| crystal | system | functional | remark | result |
|---|---|---|---|---|
| gas-phase reaction HfCpCl3 + SiF(OSiH3)3 → HfCl3F + Si(OSiH3)3(cyclo[CHCHCHCHCH]) | second reactant: a molecular model of a fluoride; surface modeled: silica | PW6B95-D3(BJ)//ωB97X-D3(BJ) | not checked against measurements | activation enthalpy at 298 K (from separated reactants, singlet path) 162.2 kJ/mol |
| the gas-phase reaction InH2(hmds) → InH + SiMe3(NHSiMe3) | hmds: bis(trimethylsilyl)amido | ωB97M(2)//PBE0-D3(BJ) | not checked against measurements | activation enthalpy at 298 K (one step) 193.8 kJ/mol |
| gas-phase reaction Sb(NiPr2)3 → SbH(NiPr2)2 + iPrN=CMe2 | - | r2SCAN-D4//PBE0-D3(BJ) | not checked against measurements | activation enthalpy at 298 K (one step) 195.8 kJ/mol |
| gas-phase reaction SiHF3 → SiF2 + HF | - | r2SCAN-D4//PBE0-D3(BJ) | the same calculation in ωB97M-V missed its lab check on main-group barriers | activation enthalpy at 298 K (one step) 348.5 kJ/mol |